YCuP2 in P4/nmm, (100) surface, ending in YCuP2 over YCuP2 by r²SCAN => outer atoms move out from slab middle (Y) -0.15 Å, outer atoms move out from slab middle (Cu) -0.18 Å
triclinic Lu2Ge2O7 in P-1, no. 2, Al_{Ge}, Wyckoff 2i, at 0.3 0.33 0.73 in direct coordinates by HSE06 (remark: further charges may be stable) => transition level above valence band (+1/0) 0.52 eV, transition level below conduction band (+1/0) 4.79 eV, transition level above valence band (0/-1) 0.77 eV, transition level below conduction band (0/-1) 4.53 eV
(0001) rhombohedral Ba2MnB6O12 surface in R-3, no. 148, Ba-terminated, with B3O6 beneath, from the bulk band edges by r2SCAN+U => electron affinity -0.19 eV
(110) tetragonal La2Rh2In surface in P4/mbm, no. 127, La-terminated, with 2 In beneath and, on the other side, Rh-terminated, with La2Rh2 beneath by r²SCAN => mean surface energy 1.04 J/m², mean tensile surface stress averaged over directions 0.6 N/m
tetragonal ordered Mg0.5Zn0.5Te in I-42d, no. 122, Al_{Zn}, under the most favorable growth conditions for the defect by r2SCAN+rVV10 with HSE06 band edges (remark: further charges may be stable) => formation energy with Fermi level in mid gap 0.17 eV
2H-MoS2, Au_{Mo} by HSE06 => transition level above valence band (+1/0) 0.00 eV, transition level below conduction band (+1/0) 1.45 eV, transition level above valence band (0/-1) 0.71 eV, transition level below conduction band (0/-1) 0.74 eV, transition level above valence band (-1/-2) 1.35 eV, transition level below conduction band (-1/-2) 0.10 eV
BAs, Al hopping between interstitial positions, zinc-blende, q = +1 by HSE06 (remark: In r2SCAN a form with the displaced host atom further from the guest, or the host further rearranged, lies up to 0.7 eV below the lowest compact form; this method missed its lab check) => migration barrier (in all three dimensions) 0.80 eV
RuGa3 in P42/mnm, self-trapped electron by r²SCAN (remark: no self-trapped carrier was found) => trapping energy 0.00 eV
Mg3Al2Si3O12 garnet, Ti_{Al} by HSE06 => transition level above valence band (+1/0) 3.97 eV, transition level below conduction band (+1/0) 3.08 eV, transition level above valence band (0/-1) 6.22 eV, transition level below conduction band (0/-1) 0.83 eV
(001) orthorhombic Ni4Sn3Sb surface in Pmm2, no. 25, Sn-terminated, with 2 Ni and Sn beneath by r²SCAN => work function 4.39 eV
BaMn(PO4)F2 in P21/c, (12-1) surface, ending in O over O, BaOF, O (out of OF) and P, from the bulk band edges by r2SCAN+U => electron affinity 5.10 eV
(10-10) hexagonal CrSi2 surface, terminated by a half-occupied layer of Cr, with 2 Si beneath by r²SCAN => outer atoms move out from slab middle (Cr) -0.21 Å